Simulation summary

| Compound | Space group | Theory | Bulk elastic modulus [GPa] |
|---|---|---|---|
| AlFe6Ge | No. 123 | r2SCAN | 159 |
| Co4Fe2Si6Y3 | No. 12 | r2SCAN | 133 |
| Ga7Al4As11 | P3m1 | r2SCAN | 74 |
| CuBSeS | Cc | r2SCAN | 109 |
| CMnV | No. 18 | r2SCAN | 164 |
| Mn2O5S | No. 141 | r2SCAN+U | 110 |
| Ba2CaCoFe2F14 | C2/c | r2SCAN+U | 67 |
| Ca7N4Pm5Sn2Tl2 | No. 10 | r2SCAN+rVV10 | 69 |
| IrRu3 | No. 194 | r2SCAN | 350 |
| CeTiO4 | C2/c | r2SCAN | 176 |
| FeIr3 | No. 221 | r2SCAN | 307 |
| Fe4NbZr | No. 216 | PBEsol | 193 |